Calculated properties

Formula & Symmetry & System & experiment & Theory & Remark & Result \\
\hline
stannous fluoride & #225 & - & - & DFT (PBEsol) & - & mean electronic dielectric constant ε∞ 3.872; n∞ (orientational average) 1.968; double refraction (ne − no) 0.000 \\
indium aluminum oxide InAlO3 & #194 & -1.5% biaxial strain in the (0001) plane & - & r2SCAN meta-GGA & - & perpendicular strain ε⊥ along the (0001) normal 1.280 % \\
ordered In0.75Al0.25N & #156 & - & - & DFT (PBE) & - & elastic modulus C33 255.9 GPa; elastic modulus C44 51.91 GPa; Poisson's ratio νH in the Hill approximation 0.305; estimated Vickers hardness (empirical correlation) 9.082 GPa; longitudinal wave velocity of the polycrystalline aggregate 5.958 km s⁻¹; shear sound speed (polycrystalline) 3.155 km s⁻¹ \\
tantalum platinum silicide Ta3PtSi4 & #6 & - & - & r2SCAN meta-GGA & - & E_form -0.32 eV per atom \\
Hg2SSe & P3m1 & +1% uniaxial strain along [0001] & - & r2SCAN meta-GGA & - & strain-induced change in total energy 0.493 meV atom⁻¹; uniaxial stress (tension positive) 0.563 GPa \\
ordered Mg0.5Zn0.5O & #166 & -1.5% biaxial strain in the (0001) plane & - & DFT (PBEsol) & - & lattice constant a 2.962 Å; lattice parameter c 14.76 Å; ρ 5.407 g/cm^3; mean nearest-neighbour distance 2.095 Å; shortest Zn–neighbor distance in the first coordination shell 2.129 Å; distance from zinc to the furthest atom in its first coordination sphere 2.129 Å \\
ruthenium cobalt nickel silicide RuCoNiSi6 & #156 & +1.5% biaxial strain in the (0001) plane & - & DFT-LDA & - & volume 13.4 A^3/atom \\
ordered Ge2.5Si0.5N4 & #6 & -2% uniaxial strain along [001] & - & MACE-MPA-0 (machine-learned potential) & - & strain-induced change in total energy 2.568 meV atom⁻¹; uniaxial stress (tension positive) -3.517 GPa \\
Pd4GeTi & #187 & - & - & DFT (PBEsol) & - & lattice constant a 4.343 Å; lattice parameter c 5.425 Å; ρ 10.24 g/cm^3; mean nearest-neighbour distance 2.558 Å; shortest Ti–neighbor distance in the first coordination shell 2.507 Å; distance from titanium to the furthest atom in its first coordination sphere 2.838 Å \\
potassium chromium manganese fluoride K2CrMnF10 & #26 & - & - & PBE+U & - & E_form -2.82 eV per atom \\
KCdF3 & Pm-3m & on the lattice of KZnF3 & - & RPBE & - & average electron effective mass 0.47 mₑ \\
Mn2CoPdNi12 intermetallic & #139 & - & - & DFT (PBE) & - & average DOS within approximately ±0.4 eV of the Fermi level 1.219 states/eV per atom; spin polarisation near the Fermi level -39.04 %; largest local magnetic moment (spin contribution) 3.260 μB \\
tetragonal rutile tin dioxide & - & - & bulk modulus 218 GPa (rutile, K' assumed 7) & r2SCAN meta-GGA & - & incompressibility 209 GPa \\
β-silicon carbide & - & +0.5% biaxial strain in the (001) plane & unstrained SiC (zincblende, F-43m): electron mass 0.31 m_e & DFT (PBE) & - & average electron effective mass 0.29 mₑ \\
InTaCl8 & P2 & - & - & r²SCAN+rVV10 & doubtful & average electron effective mass 2.29 mₑ \\
NbWS4 & P-6m2 & - & - & PBE+D3(BJ) & - & E_form -1.04 eV per atom \\